Simulation summary

According to r2SCAN, averaged at 300 K, calcium stannate (CaSnO₃) [R3c] has a mean hole mass of 2.49 mₑ. At the DFT (r2SCAN) level, TaBi₂LiO₆ [R3] shows a net moment of 0.00 μB/atom. At the DFT (r2SCAN) level, Ba₂LiSbTe [P6̄m2] shows an electronic permittivity of 6.78. According to DFT (r2SCAN), HfBeC [P-6m2] has a net moment of 0.00 μB/atom. According to a calculation of effective masses (r2SCAN on HSE06+D3's structure, without spin-orbit coupling), AlHS [P3m1] has a mean hole mass of 0.87 mₑ, a density-of-states mass of the electrons of 2.42 mₑ, an electron mass in the lightest direction of 0.37 mₑ, an electron mass in the heaviest direction of 3.27 mₑ, an electrons' distance to the next band at their edge of 1.76 eV and a density-of-states mass of the holes of 1.64 mₑ. According to DFT (r2SCAN), CuZrGe₂ [P4/nmm] has a calculated band gap of 0.00 eV. According to DFT (r2SCAN), MgLi₄N₂ [I4₁/amd] has a density of 1.73 g/cm³, an energy above competing phases of 79 meV/atom and a cohesive energy of 3.02 eV/atom. At the HSE06, of the electrons alone, at long wavelengths level, tellurium dioxide (TeO₂) [Fdd2] shows a birefringence of 0.425 and a refractive index of 2.012. When TeO2 (phase not stated) is measured, the refractive index is 2.26 (at 633 nm, circularly polarised light). When TeO2 (tellurite, Pbca) is measured, the size of the birefringence is 0.35 (single crystal, at 671 nm).